Computed values

CdAlAsTe in #160
functional: MS2
electron band mass: 0.10 m₀

Cs2LiFeCl6 in #225
functional: r2SCAN
remark: not the ground state; doubtful
electron band mass: 3.65 m₀

C8H8BrNSe2 in #4
functional: HSE06+D3(BJ)
electron band mass: 2.23 m₀

InTaP2O8 in #12
functional: PBEsol
electron band mass: 1.21 m₀

scandium aluminate in #194
functional: LDA (VWN)
electron band mass: 0.74 m₀

In2BAl2N5 in I-4m2
functional: PBEsol
electron band mass: 0.19 m₀

LaAuO2 in #58, (010) plane strained biaxially by +1.5%, remaining dimensions unchanged
functional: PBEsol
electron band mass: 0.41 m₀

ZnAl2Se2S2 in #81
functional: PBEsol
electron band mass: 0.27 m₀

ordered SnZnSe0.5Te1.5 in #156
functional: rev-vdW-DF2
electron band mass: 0.47 m₀

C22H12N2O2S in P-1, at 1 GPa
functional: r2SCAN+D3(BJ)
remark: doubtful
electron band mass: 4.30 m₀

Be2SnSiP4 in I-4
functional: PBEsol
electron band mass: 0.32 m₀

FeSCl7 in P1
functional: LDA
remark: doubtful
electron band mass: 4.09 m₀

C3H3BrO2 in #36, under 2 GPa pressure
functional: r2SCAN+rVV10
electron band mass: 3.04 m₀

InSeBr in P63mc
functional: r2SCAN+D4
electron band mass: 0.52 m₀

C15H15N3O2 in #2, under 3 GPa pressure
functional: vdW-DF-C09
electron band mass: 2.10 m₀

wurtzite cadmium selenide, +2.25% [11-20]/[0001] shear strain
functional: PBEsol+D3(BJ)
electron band mass: 0.07 m₀
observed: unstrained CdSe (P63mc): electron mass 0.13 m_e (mean value)

yttrium pyrosilicate in #227, +1% strain along [110], no Poisson relaxation
functional: PBEsol
remark: doubtful
electron band mass: 1.25 m₀

PbCdSe2 in #186, uniaxial strain ∥ [11-20]: -3%
functional: r2SCAN
electron band mass: 0.29 m₀

CBr2Se4 in #33
functional: HSE06
electron band mass: 0.49 m₀

Sn3S5Te in #157
functional: r2SCAN+D3(BJ)
electron band mass: 0.40 m₀

COSe in #160
functional: r2SCAN+D3(BJ)
remark: doubtful
electron band mass: 1.51 m₀

H4MnO2Cl2 in C2/m, -1.5% uniaxial strain along [001]
functional: LDA+U
remark: not the ground state
electron band mass: 0.42 m₀

PbAu2SiSe4 in #23, same cell size and shape as BaAu2SiSe4
functional: MS0
electron band mass: 0.54 m₀

aluminium vanadate in #63
functional: PBEsol
remark: doubtful
electron band mass: 2.27 m₀